DFT results

A surface Ru atom (bonded to 9 Ru, and to O and C of the adsorbate; level with the adsorbate-free surface's top heavy atom; one of 2 alike) beside intact adsorbed RuCpEt(CO)2 on bare (0001)-oriented ruthenium surface (surface coverage 0.99 nm⁻²) was studied in r2SCAN on r2SCAN+rVV10 geometries (remark: at best metastable, as a reacted form is lower), where its Bader charge of Ru (ground state) equals 0.17 e, its Bader charge of Ru (with the core hole, counting its charge) equals -0.13 e and its range of the initial-state Ru 3d5/2 shifts over the like atoms (highest less lowest) equals 0.05 eV.